Compound & Space group & System & Functional & Typical spacing from one oxygen atom to the closest other oxygen atom [Å] & Typical distance d(O–Al) to the closest Al atom [Å] & Typical spacing from one aluminum atom to the closest other aluminum atom [Å] \\
\hline
aluminium (Al) & #225 & oxygen atoms inserted at random interstitial positions, N$_{defects}$/N$_{sites}$ = 12.0/100 & DFT-PBEsol & 3.07 & 1.88 & 2.78 \\